First-principles data

| Formula | Space group | Case | Functional | Single-atom spring constant k_max along the stiffest direction with all other atoms clamped [eV/Å²] | Self-force constant along the middle principal axis with the rest of the lattice frozen [eV/Å²] | on-site IFC (softest axis, other atoms fixed) [eV/Å²] |
|---|---|---|---|---|---|---|
| quartz (SiO2) | P3221, #154 | (C_Si–Mg_Si) defect complex, charge -1, C1 symmetry, atom: the defect's C, with 3 O as neighbours | r2SCAN | 92.3 | 58.5 | 21.9 |